Q: What does r2SCAN meta-GGA give for trigonal Sc2NiPt3Ga2 (P3m1)?
A: The calculated band gap with SOC is 0.00 eV.